According to WC, SrPdO3 (No. 194) has a hole mass (harmonic mean over directions) of 2.083 m_e.
According to SevenNet-l3i5 (machine-learned potential), WRu4 (No. 87) has a formation energy of 0.02 eV/atom.
According to GGA-PBEsol, MnCoSi (No. 107) (fixed MnCoGe cell) has a magnetic moment of 0.95 μB/atom.
According to GGA-PBEsol, Sr2PtNiO6 (No. 148) (under biaxial strain of -1.5% in the (11-20) plane) has a volume of 11.5 Å³/atom.
At the rev-vdW-DF2 level, SnTeSe (No. 156) shows a density of states within about 0.4 eV of the Fermi level of 0.429 states/eV per atom.
At the SevenNet-0 (machine-learned potential) level, TaNi7 (Fm-3m) shows a longitudinal speed of sound in a polycrystal of 5.240 km/s, a transverse speed of sound in a polycrystal of 2.369 km/s and an elastic Debye temperature of 350.8 K.
According to PET-OMAD-S+D3(BJ) (machine-learned potential), In3GaAl3P7 (No. 160) has an elastic constant C44 of 30.34 GPa, a Poisson's ratio (Hill average) of 0.303, a Vickers hardness (empirical estimate) of 5.348 GPa, a longitudinal speed of sound in a polycrystal of 5.698 km/s, a transverse speed of sound in a polycrystal of 3.027 km/s and an elastic Debye temperature of 360.2 K.
At the SevenNet-l3i5 (machine-learned potential) level, CsMg2Cu2As3 (No. 47) shows a volume of 23.9 Å³/atom.